DFT results

spiroffite-type Co2Te3O8 by r2SCAN+U => elastic constant (C11) 81.3 GPa, elastic constant (C12) 33.7 GPa, elastic constant (C13) 34.2 GPa, elastic constant (C22) 110 GPa, elastic constant (C23) 24.1 GPa, elastic constant (C33) 106 GPa
orthorhombic MnRuSi (#62) by r²SCAN => elastic constant (C44) 93.9 GPa, elastic constant (C55) 73.6 GPa, elastic constant (C66) 85.5 GPa
monoclinic BaP2 (#7) by r2SCAN+rVV10 => elastic constant (C11) 76.2 GPa, elastic constant (C12) 18.7 GPa, elastic constant (C13) 28.2 GPa, elastic constant (C22) 58.3 GPa, elastic constant (C23) 25.2 GPa, elastic constant (C33) 71.1 GPa
orthorhombic Ca3Ga4O9 (#35) by r²SCAN => elastic constant (C44) 38.9 GPa, elastic constant (C55) 31.7 GPa, elastic constant (C66) 41.9 GPa
Mn2ZnN (C2/m) by r²SCAN => elastic constant (C44) 73.3 GPa, elastic constant (C55) 75.8 GPa, elastic constant (C66) 75.0 GPa, elastic constant (C15) -25.1 GPa, elastic constant (C25) 18.3 GPa, elastic constant (C35) -10.0 GPa
Zr2RuPtBi2 (I-42d) by r²SCAN => elastic constant (C11) 211 GPa, elastic constant (C12) 96.4 GPa, elastic constant (C13) 95.4 GPa, elastic constant (C33) 214 GPa, elastic constant (C44) 54.6 GPa, elastic constant (C66) 52.2 GPa
monoclinic BaSr2In2As4 (#12) by r2SCAN+rVV10 => elastic constant (C44) 12.4 GPa, elastic constant (C55) 21.9 GPa, elastic constant (C66) 26.3 GPa, elastic constant (C15) 0.2 GPa, elastic constant (C25) -5.0 GPa, elastic constant (C35) 4.1 GPa
monoclinic Mn2Pd3Au4 (#12) by r²SCAN => elastic constant (C11) 209 GPa, elastic constant (C12) 132 GPa, elastic constant (C13) 110 GPa, elastic constant (C22) 190 GPa, elastic constant (C23) 135 GPa, elastic constant (C33) 215 GPa
Cu2OCl2 (Fddd) by r²SCAN => elastic constant (C44) 10.3 GPa, elastic constant (C55) 8.7 GPa, elastic constant (C66) 46.2 GPa
FeGeOS (P212121) by r²SCAN => elastic constant (C11) 104 GPa, elastic constant (C12) 35.7 GPa, elastic constant (C13) 33.7 GPa, elastic constant (C22) 96.3 GPa, elastic constant (C23) 23.7 GPa, elastic constant (C33) 59.6 GPa
CoPtSe4 (C2/m) by r2SCAN+rVV10 => elastic constant (C44) 39.7 GPa, elastic constant (C55) 37.0 GPa, elastic constant (C66) 41.1 GPa, elastic constant (C15) -13.1 GPa, elastic constant (C25) -20.0 GPa, elastic constant (C35) -35.5 GPa
cubic La4MgIr (#216) by r²SCAN => elastic constant (C11) 67.5 GPa, elastic constant (C12) 37.1 GPa, elastic constant (C44) 20.7 GPa
LiSb3O4Br2 (Amm2) by r²SCAN => elastic constant (C44) 19.1 GPa, elastic constant (C55) 15.0 GPa, elastic constant (C66) 21.8 GPa
orthorhombic La3Au4Zn4 (#71) by r²SCAN => elastic constant (C11) 86.6 GPa, elastic constant (C12) 62.0 GPa, elastic constant (C13) 65.7 GPa, elastic constant (C22) 135 GPa, elastic constant (C23) 81.9 GPa, elastic constant (C33) 128 GPa
monoclinic Y6NiSe5 (#12) by r²SCAN => elastic constant (C44) 52.3 GPa, elastic constant (C55) 54.5 GPa, elastic constant (C66) 45.1 GPa, elastic constant (C15) -13.4 GPa, elastic constant (C25) 13.3 GPa, elastic constant (C35) -1.1 GPa
triclinic C12H7ClFN3 (#2) by r2SCAN+rVV10 => elastic constant (C44) 6.2 GPa, elastic constant (C55) 7.8 GPa, elastic constant (C66) 6.3 GPa, elastic constant (C14) 2.2 GPa, elastic constant (C15) 4.0 GPa, elastic constant (C16) 4.4 GPa
monoclinic La6InBi2Te3 (#12) by r2SCAN+rVV10 => elastic constant (C11) 123 GPa, elastic constant (C12) 16.8 GPa, elastic constant (C13) 18.7 GPa, elastic constant (C22) 85.7 GPa, elastic constant (C23) 58.4 GPa, elastic constant (C33) 86.7 GPa
orthorhombic Mg6Pt5Au (#65) by r²SCAN => elastic constant (C11) 201 GPa, elastic constant (C12) 88.9 GPa, elastic constant (C13) 108 GPa, elastic constant (C22) 200 GPa, elastic constant (C23) 109 GPa, elastic constant (C33) 161 GPa
Ba3MgAg2 (P4/mmm) by r²SCAN => elastic constant (C11) 36.9 GPa, elastic constant (C12) 13.7 GPa, elastic constant (C13) 16.1 GPa, elastic constant (C33) 32.5 GPa, elastic constant (C44) 12.9 GPa, elastic constant (C66) 13.3 GPa
triclinic BiAs2S4 (#1) by r2SCAN+rVV10 => elastic constant (C11) 47.9 GPa, elastic constant (C12) 18.1 GPa, elastic constant (C13) 19.4 GPa, elastic constant (C22) 34.7 GPa, elastic constant (C23) 17.0 GPa, elastic constant (C33) 41.3 GPa
tetragonal ordered Mn3Ge0.5Si0.5 (#123) by r²SCAN => elastic constant (C11) 161 GPa, elastic constant (C12) 41.6 GPa, elastic constant (C13) 58.7 GPa, elastic constant (C33) 148 GPa, elastic constant (C44) 99.6 GPa, elastic constant (C66) 92.5 GPa
orthorhombic Zr2RhPd (#38) by r²SCAN => elastic constant (C11) 218 GPa, elastic constant (C12) 142 GPa, elastic constant (C13) 153 GPa, elastic constant (C22) 165 GPa, elastic constant (C23) 122 GPa, elastic constant (C33) 225 GPa
Pb3SI3Br (P21/m) by r2SCAN+rVV10 => elastic constant (C46) 1.5 GPa
monoclinic NbS4I (#15) by r2SCAN+rVV10 => elastic constant (C46) 0.1 GPa
orthorhombic La2AgSi3 (#44) by r²SCAN => elastic constant (C44) 61.9 GPa, elastic constant (C55) 56.6 GPa, elastic constant (C66) 58.9 GPa
triclinic C14H11GdN2O11 (#2) by r2SCAN+rVV10 => elastic constant (C45) 0.6 GPa, elastic constant (C46) -6.7 GPa, elastic constant (C56) 0.1 GPa
monoclinic SrCaPd (#14) by r²SCAN => elastic constant (C11) 50.8 GPa, elastic constant (C12) 20.0 GPa, elastic constant (C13) 25.4 GPa, elastic constant (C22) 27.5 GPa, elastic constant (C23) 21.7 GPa, elastic constant (C33) 58.3 GPa
triclinic ZnTaO3F (#2) by r²SCAN => elastic constant (C45) -2.2 GPa, elastic constant (C46) -1.2 GPa, elastic constant (C56) 4.1 GPa
Ti6InC (R-3) by r²SCAN => elastic constant (C15) -17.3 GPa
TlAcO3 (P21/m) by r²SCAN => elastic constant (C44) 42.3 GPa, elastic constant (C55) 20.0 GPa, elastic constant (C66) 34.6 GPa, elastic constant (C15) -3.0 GPa, elastic constant (C25) -6.3 GPa, elastic constant (C35) -6.1 GPa
Sr3SbN (P63/mmc) by r2SCAN+rVV10 => elastic constant (C11) 79.3 GPa, elastic constant (C12) 17.3 GPa, elastic constant (C13) 8.1 GPa, elastic constant (C33) 103 GPa, elastic constant (C44) 5.2 GPa
Sr2PdPt (P21/m) by r²SCAN => elastic constant (C44) 27.7 GPa, elastic constant (C55) 21.8 GPa, elastic constant (C66) 30.1 GPa, elastic constant (C15) -0.2 GPa, elastic constant (C25) 2.8 GPa, elastic constant (C35) 3.1 GPa